Simulation summary

Within HSE06 hybrid DFT, the tetragonal HgNaCsTe2(100) surface in I-4m2 (9.5-Å-thick slab) is found to have an ionization potential (IP) of 4.60 eV.
Au12Zn3Cu in Im-3m was studied in PET-OMat-S (machine-learned potential), where its bulk modulus B0 equals 126 GPa.
the trigonal Co3Fe2Ge(10-10) surface in P-3m1 (10.3-Å-thick slab) was studied in GGA-PBEsol, where its average nearest-neighbour interatomic distance equals 2.340 Å, its film thickness t from the outermost nuclear positions equals 8.946 Å and its minimum interatomic distance equals 2.217 Å.
A neutral Zr-on-Y antisite in monoclinic Zr3ScY2N6 in C2/m (36-atom supercell, elemental reference states) was studied in HSE06 hybrid DFT (remark: doubtful: it includes the strain energy of another functional's geometry), where its E_form equals 0.14 eV.